DFT results

Task: estimate the PBE0-D3(BJ) on r2SCAN+rVV10 geometries result for one He atom in amorphous MgAl2O4 (at one cell's bottleneck, in a ring of 2 Al, 2 Mg and 4 O atoms, centred 1.87 Å from the nearest atom of the undisturbed glass, closest contact He to Al 2.05 Å) (remark: not checked against measurements; a learned potential made the glass).
Answer: activation energy of permeability (peak of the lowest-barrier path across the glass, gas-phase reference) 1.20 eV and diffusion barrier (highest point on the lowest-barrier path through the glass, relative to the lowest-energy site) 1.15 eV